Simulation summary

With r2SCAN+rVV10, we obtain for a surface N atom (bonded to 3 Si; 3.7 Å below the adsorbate-free surface's top heavy atom) beside intact adsorbed Zr(NMe2)4 on a-Si₃N₄ with 4.3 NH₂/nm² and 4.3 NH/nm² (coverage = 0.86/nm2) (remark: one small patch, and a learned potential made the glass; the surface is metastable, as it has a lower form; partly dissociated, with a bond stretched by over 18%; a bond of the surface opens) a shortest bond length N-Si of 1.73 Å and a longest bond length N-Si of 1.82 Å. With rev-vdW-DF2 on r2SCAN+rVV10 geometries, we obtain for one Ca atom on a perfect, vacancy-free 1T-SnS₂ ML sheet (freestanding) (remark: the same calculation in r2SCAN+rVV10 missed its lab check) a binding energy (at its deepest site, against the free atom, positive if bound) of 4.82 eV and an energy relative to the free atom (at the transition state for passing through) of -2.04 eV. With rev-vdW-DF2, we obtain for the CH₃CH* + O* → CH₃C* + OH* step on the (0001) surface of Co a C-H distance in the transition state (breaking bond) of 1.96 Å, a H-O distance in the transition state (forming bond) of 1.47 Å, a magnitude of the transition state's imaginary frequency (rigid slab) of 1001 cm-1, a net Bader charge on the adsorbate in the transition state of -1.09 e and a zero-point correction to the forward barrier of -0.11 eV. Calculations on substitutional gallium on the aluminum site in α-Al₂O₃ (charge state -2, off-center Ga, free-carrier scattering neglected, defect concentration 1×10²⁰ cm⁻³, directionally averaged) with HSE06 (partly with r2SCAN force constants) + T-matrix and Boltzmann transport (remark: the same calculation in r2SCAN missed its lab check on dopants that give free carriers; may not be converged in the phonon mesh) yield a lattice thermal conductivity at 300 K (with only the defect's mass change) of 32.7 W/(m K).